Calculated properties

tetragonal Ba4Mo3O10 in I4/mmm
functional: DFT (r2SCAN)
density: 6.81 g/cm³
energy above competing phases: 2 meV/atom
cohesive energy: 5.81 eV/atom
states at Fermi level: 0.29 per eV per atom

rhombohedral AlSiS in R-3m
functional: r²SCAN+rVV10
density: 2.25 g/cm³
energy above competing phases: 24 meV/atom
cohesive energy: 4.56 eV/atom

orthorhombic Ti2Pd2Cu in Cmcm
functional: DFT (r2SCAN)
density: 8.27 g/cm³
energy above competing phases: 53 meV/atom
cohesive energy: 4.74 eV/atom
states at Fermi level: 0.77 per eV per atom

orthorhombic InAsSe in Pnma
functional: DFT (r2SCAN)
density: 5.26 g/cm³
energy above competing phases: 43 meV/atom
cohesive energy: 3.02 eV/atom

Cu3Au-type ZrIr3
functional: DFT (r2SCAN)
density: 17.92 g/cm³
energy above competing phases: -129 meV/atom
cohesive energy: 7.57 eV/atom
states at Fermi level: 0.63 per eV per atom

alpha-Li3BO3
functional: r²SCAN+rVV10
density: 2.22 g/cm³
energy above competing phases: -74 meV/atom
cohesive energy: 5.26 eV/atom

orthorhombic Al5Sb3Te3 in Pmm2
functional: DFT (r2SCAN)
density: 4.29 g/cm³
energy above competing phases: 11 meV/atom
cohesive energy: 3.34 eV/atom

tetragonal AgZn2AlO4 in I-42m
functional: DFT (r2SCAN)
density: 5.65 g/cm³
energy above competing phases: 91 meV/atom
cohesive energy: 4.41 eV/atom

cubic AgRh2S4 in Fd-3m
functional: DFT (r2SCAN)
density: 5.72 g/cm³
energy above competing phases: 17 meV/atom
cohesive energy: 4.15 eV/atom
states at Fermi level: 0.87 per eV per atom

trigonal Ti3CN2 in P-3m1
functional: DFT (r2SCAN)
density: 5.24 g/cm³
energy above competing phases: 11 meV/atom
cohesive energy: 6.85 eV/atom
states at Fermi level: 0.36 per eV per atom

CuMg2AlSe4 in I-42m
functional: DFT (r2SCAN)
density: 3.97 g/cm³
energy above competing phases: 18 meV/atom
cohesive energy: 3.73 eV/atom

orthorhombic HfTiAs in Pnma
functional: DFT (r2SCAN)
density: 9.64 g/cm³
energy above competing phases: -75 meV/atom
cohesive energy: 5.63 eV/atom
states at Fermi level: 0.62 per eV per atom

monoclinic Co3Se4
functional: rev-vdW-DF2
density: 7.35 g/cm³
energy above competing phases: 14 meV/atom
states at Fermi level: 0.77 per eV per atom
expt.: Co3Se4 (bornhardtite, Fd-3m): density 6.17 g/cm³

CrVO4 in Cmmm
functional: r²SCAN+U
density: 4.78 g/cm³
energy above competing phases: 83 meV/atom
states at Fermi level: 0.27 per eV per atom

tetragonal MnPt8 in I4/mmm
functional: DFT (r2SCAN)
density: 19.69 g/cm³
energy above competing phases: -3 meV/atom
cohesive energy: 5.65 eV/atom
states at Fermi level: 0.87 per eV per atom

Sr3Ni2Cu4P6 in Immm
functional: DFT (r2SCAN)
density: 5.42 g/cm³
energy above competing phases: 41 meV/atom
cohesive energy: 4.08 eV/atom
states at Fermi level: 0.37 per eV per atom

tetragonal Ba3GaO5 in I4/mcm
functional: DFT (r2SCAN)
density: 6.02 g/cm³
energy above competing phases: 56 meV/atom
cohesive energy: 5.07 eV/atom
states at Fermi level: 0.58 per eV per atom

orthorhombic LaCu in Cmcm, non-spin-polarized
functional: DFT (r2SCAN)
density: 6.77 g/cm³
cohesive energy: 4.06 eV/atom
states at Fermi level: 0.758 per eV per atom

monoclinic BaMgFe4O7 in Cc
functional: r²SCAN+U
density: 4.92 g/cm³
energy above competing phases: 63 meV/atom

SbPO2F6 in P-1
functional: r²SCAN+rVV10
density: 3.65 g/cm³
energy above competing phases: -27 meV/atom
cohesive energy: 4.24 eV/atom

3R-AgFeO2
functional: r²SCAN+U
density: 6.51 g/cm³
energy above competing phases: -30 meV/atom
expt.: density 6.39 g/cm³ (delafossite, single crystal, Berman balance in toluene)

tetragonal TiRu5Si4 in P4/mmm
functional: DFT (r2SCAN)
density: 8.66 g/cm³
cohesive energy: 6.18 eV/atom
states at Fermi level: 0.241 per eV per atom

tetragonal CaMnC in P4/nmm
functional: r²SCAN+rVV10
density: 3.66 g/cm³
energy above competing phases: 47 meV/atom
cohesive energy: 4.58 eV/atom
states at Fermi level: 0.25 per eV per atom

tetragonal BaCdSbF in P4/nmm
functional: r²SCAN+rVV10
density: 6.36 g/cm³
energy above competing phases: -37 meV/atom
cohesive energy: 3.86 eV/atom

monoclinic LiMnO4 in P21/c
functional: r²SCAN+rVV10
density: 3.00 g/cm³
energy above competing phases: 168 meV/atom
cohesive energy: 4.27 eV/atom

SrAl2Se4 in Cccm
functional: DFT (r2SCAN)
density: 4.00 g/cm³
energy above competing phases: -80 meV/atom
cohesive energy: 4.20 eV/atom

orthorhombic BaCdS2 in Pnma
functional: r²SCAN+rVV10
density: 4.95 g/cm³
energy above competing phases: 13 meV/atom
cohesive energy: 4.05 eV/atom

cubic perovskite SrFeO3 in Pm-3m
functional: DFT (r2SCAN)
density: 5.67 g/cm³
energy above competing phases: -17 meV/atom
cohesive energy: 5.28 eV/atom
states at Fermi level: 0.17 per eV per atom
expt.: density 5.488 g/cm³ (perovskite, from unit-cell volume)

SrSm2Al2O7 in I4/mmm
functional: DFT (r2SCAN)
density: 6.71 g/cm³
energy above competing phases: -19 meV/atom

ZrAl2Ge in I4/mmm
functional: DFT (r2SCAN)
density: 5.23 g/cm³
energy above competing phases: 36 meV/atom
cohesive energy: 4.66 eV/atom
states at Fermi level: 0.40 per eV per atom

MnPd7 in Fm-3m
functional: DFT (r2SCAN)
density: 11.13 g/cm³
energy above competing phases: -1 meV/atom
cohesive energy: 4.19 eV/atom
states at Fermi level: 1.10 per eV per atom

cubic CuMg3O4 in Pm-3m
functional: DFT (r2SCAN)
density: 4.51 g/cm³
energy above competing phases: 30 meV/atom
cohesive energy: 4.95 eV/atom
states at Fermi level: 0.17 per eV per atom